The etch step (*Ge)2(*GeF)GeF + H2O(g) + H2O(g) → (*Ge)2(*GeF)Ge(OH) + HF(g) + H2O(g) (H2O replacing F, with a second H2O as the proton's relay) on F/Ge(100)-(2×1) with F-Ge-Ge-F dimers (1.28 nm² slab model) was studied in r²SCAN+rVV10, where its length of the newly formed Ge–O bond in the product equals 1.77 Å.